{"formula": "Ti₃CS", "sg": "Cmcm, no. 63", "case": "neutral C monovacancy (V_C), 30-site supercell, all Δμ = 0 relative to the elemental phases", "xc": "HSE06", "remark": "doubtful: it includes the strain energy of another functional's geometry", "ΔE_f [eV]": 2.50}
{"formula": "Pd₂AuZn₃", "sg": "P4/mmm, no. 123", "xc": "PBEsol", "E_f [eV per atom]": -0.45}
{"formula": "CsAuTe2Se", "sg": "C2/c", "case": "neutral Te vacancy, 40-atom cell, from the pure elements", "xc": "PET-MAD-S 1.6 (machine-learned potential)", "ΔE_f [eV]": 0.46}
{"formula": "CrTi2Te4", "sg": "C2/m", "xc": "HSE06", "remark": "doubtful", "calculated VBM–CBM gap [eV]": 0.00}